Calculated properties

crystal  system  method  remark  result
bare Ru(0001)  RuO4 adsorbed on a full inhibitor layer of benzaldehyde (bound by benzaldehyde → C7H5O* + ½ H2; 2.5 per nm²), less one molecule per cell,, 1.57 nm² cell, gas at 10 Pa  transition-state theory on optB88-vdW//r2SCAN+rVV10  not checked against measurements; the adsorbed precursor has a lower state, perhaps behind a barrier; with estimated vibrations  log₁₀ of the equilibrium fractional surface coverage of the undissociated molecule at 250 °C, reactions excluded 0.0
methylated amorphous SiO2 (a model of SiOCH), with 2.8 Si-CH3 and 1.4 OH per nm²  H2 adsorbed on a full inhibitor layer of acetic acid (bound by AcOH + OH* → C2H3O2* + H2O; 0.7 per nm²), 1.45 nm² cell, gas at 10 Pa  transition-state theory on ωB97M-V//r2SCAN+rVV10  r2SCAN+rVV10 missed its lab check on layers' densities and losses; one patch of a glass that a learned potential made; the slab may have a lower form  log₁₀ of the equilibrium fractional surface coverage of the undissociated molecule at 250 °C, reactions excluded -7.3
bare W(110)  pentakis(dimethylamido)tantalum adsorbed on a full inhibitor layer of acetic acid (bound by AcOH → C2H3O2* + ½ H2; 7.4 per nm²), less one molecule per cell,, 1.48 nm² cell, gas at 10 Pa  transition-state theory on r2SCAN+rVV10  not checked against measurements; with estimated vibrations  log₁₀ of the equilibrium fractional surface coverage of the undissociated molecule at 250 °C, reactions excluded -10.8
amorphous Si3N4 with 4.3 NH2 and 4.3 NH per nm²  butylsilane adsorbed, 1.16 nm² cell, gas at 10 Pa  transition-state theory on optB88-vdW//r2SCAN+rVV10  not checked against measurements; one patch of a glass that a learned potential made; the slab has a lower form  log₁₀ of the equilibrium fractional surface coverage of the undissociated molecule at 250 °C, reactions excluded -6.3
pristine Mo(110)  MoO2Cl2 adsorbed on a full inhibitor layer of butylamine (bound by BuNH2 → C4H10N* + ½ H2; 5.9 per nm²), less one molecule per cell,, A = 1.54 nm², P = 10 Pa  transition-state theory on optB88-vdW//r2SCAN+rVV10  not checked against measurements; it binds more strongly between the inhibitors; the adsorbed precursor is ionized, so this holds only at about one per cell; with estimated vibrations  log₁₀ of the equilibrium fractional surface coverage of the undissociated molecule at 400 °C, reactions excluded -5.6
non-crystalline Al$_{2}$O$_{3}$ with 7.2 surface OH groups per square nanometer  MoO2Cl2 adsorbed on a full inhibitor layer of CF3COOH (bound by CF3COOH + OH* → C2O2F3* + H2O; 3.6 per nm²), less one molecule per cell,, A = 1.11 nm², P = 10 Pa  transition-state theory on HSE06-D3(BJ)//r2SCAN+rVV10  not checked against measurements; one patch of a glass that a learned potential made; the slab has a lower form; with estimated vibrations  log₁₀ of the equilibrium fractional surface coverage of the undissociated molecule at 400 °C, reactions excluded -5.5
TiN(111) with θ(O) = 1 at the next N sites and θ(H) = 1/3 on top of the O  ethanol adsorbed, A = 0.93 nm², P = 10 Pa  transition-state theory on optB88-vdW//r2SCAN+rVV10  not checked against measurements  log₁₀ of the equilibrium fractional surface coverage of the undissociated molecule at 250 °C, reactions excluded -5.1